Calculated properties

optB88-vdW gives Sb substituting for Sn in PtS₂Se₂Sn [Pm, #6] (1 in every 4 substituted) (remark: doubtful: it includes the strain energy of another functional's geometry) a ΔE_sub of 1.02 eV.

PET-OMat-S (machine-learned potential) gives the (110) surface of PtInGa [F-43m] (8.8 Å film) a γ_surf of 0.68 J m⁻².

DFT (PBE) predicts that AlCInTe [R3m, #160] has a theoretical band gap of 0.55 eV.

DFT (PBE) predicts that the (11-20) surface plane of Al₂AuCoTl₂ [R-3m, #166] (4.2 Å thick) has a vacuum work function of 4.23 eV.

DFT (PBEsol) predicts that the (11-20) surface of Cd5S3Se2 [R3m] (8.4 Å film) has a CBM depth below vacuum of 4.36 eV.

PBE+D3 gives Se substituting for I (2-fold site) in a sheet of TeI (tellurium monoiodide) (1 in every 16 substituted) (remark: doubtful: it includes the strain energy of another functional's geometry) a ΔE_sub of 1.22 eV.

RPBE predicts that HfN₆NbTi₂Zr₂ [Amm2, #38] has a ΔEf of -1.37 eV atom⁻¹.

DFT (PBEsol) gives the (110) surface of B2 HfCo [Pm-3m] (8.8 Å film) (remark: not the ground state) a mean NN distance of 2.577 Å, a slab thickness between the outermost nuclei of 6.657 Å and a minimum nearest-neighbour distance of 2.500 Å.